Calculated properties

We ran WC on orthorhombic InGa3PSb3 in Amm2 and found that its calculated band gap is 0.00 eV.
We ran MACE-MPA-0 (machine-learned potential) on orthorhombic Ti-Co compound Ti3Co5 in Cmmm (-0.5% uniaxial deformation along [001]) and found that its atomic volume is 12.3 Å3/atom.
We ran SevenNet-l3i5 (machine-learned potential) on tetragonal Ba3GaO4F in I4/mcm and found that its elastic modulus C44 is 38.99 GPa, its Poisson's ratio (Voigt–Reuss–Hill average) is 0.296, its speed of sound (longitudinal, polycrystalline) is 4.533 km/s, its transverse sound velocity v_t of the polycrystalline aggregate is 2.439 km/s and its Debye temperature derived from elastic moduli is 310.6 K.
When orthorhombic zirconium bismuth antimonide (Zr3Bi2Sb) in Cmcm is calculated with PBEsol, the atomic volume is 23.9 Å3/atom.
We ran PBEsol on MgCdZnHgTe4 in Pmm2 (+2% uniaxial strain along [010]) and found that its atomic volume is 32.5 Å3/atom.
We ran WC on hexagonal zirconium palladium silicide (ZrPdSi) in P6_3mc (remark: doubtful: it includes the strain energy of another functional's geometry) and found that its ΔH_f is -0.92 eV/atom.
We ran r2SCANh+SOC on rhombohedral scandium indium aluminum nitride (Sc3In2Al2N7) in R3m and found that its calculated lowest direct bandgap is 2.516 eV.
When orthorhombic MgYNO in Pca2_1 is calculated with HSE06, the calculated band gap is 1.84 eV.
When orthorhombic titanium niobium germanide (TiNb2Ge) in Cmcm is calculated with r2SCAN, the bulk modulus B is 165 GPa.
When Co11Si5 in Pm-3m is calculated with HISS, the DOS near E_F (about ±0.4 eV) is 0.239 states/eV per atom, the spin polarization near E_F is 13.22 % and the maximum spin magnetic moment on a single atom is 1.901 Bohr magnetons.
We ran HSE06@PBE on monoclinic hafnium tin platinum selenide (HfSnPt2Se8) in P2/m and found that its calculated band gap is 0.79 eV.
When rhombohedral zinc lead hydride (ZnPbH6) in R-3m (same cell size and shape as NiPbH6) is calculated with r2SCAN, the DOS near E_F (about ±0.2 eV) is 0.177 states/eV per atom.
When ZrFeH in Pmma is calculated with SOGGA, the net magnetization is 0.32 μB/atom.
When Ag8InSn2 in C2/m is calculated with r2SCAN, the bulk modulus B is 84 GPa.
When monoclinic platinum tin selenide (PtSnSe3) in C2/m is calculated with r2SCAN+rVV10, the atomic volume is 26.8 Å3/atom.
We ran r2SCAN on tetragonal NaAgGaAlO4 in I-4 (I-4 configuration, 33% heteroatomic pairs) and found that its density is 4.718 g/cm^3, its mean nearest-neighbour distance is 1.921 Å, its lattice parameter along the a axis is 5.058 Å and its lattice parameter c is 24.06 Å.